At the r2SCAN meta-GGA level, a neutral Cu interstitial in Ag4Cu3 (R3m) (28-atom cell) shows a largest shift of a host atom of 2.868 Å.
At the r2SCAN+SOC level, Re substituting for W in tetragonal Ta₃W₂ (I4/mmm, no. 139) (1 in 10) shows a density of states within about 0.4 eV of the Fermi level of 0.848 states/eV per atom.
According to r2SCAN meta-GGA, trigonal LaScPd₂Ga₂ (P3̄m1, no. 164) has a lattice constant a of 4.456 Å, a lattice constant c of 6.996 Å, a density of 7.399 g/cm³, a mean distance to the nearest neighbour of 2.757 Å and a shortest distance between two atoms of 2.573 Å.
According to vdW-DF-cx, Sb substituting for In in hexagonal Ni₃In (P6₃/mmc, no. 194) (1 in 6) has a density of states within about 0.4 eV of the Fermi level of 1.210 states/eV per atom and a largest spin moment on one atom of 0.001 μB.